DFT results

compound & case & method & remark & distance from F to the nearest host atom [Å] & coordination number of F \\
\hline
added fluorine atom in amorphous Mo$_2$C & mean over cells, at the highest saddle of the easiest endless path & r²SCAN & a learned potential made the glass & 2.06 & 5.3 \\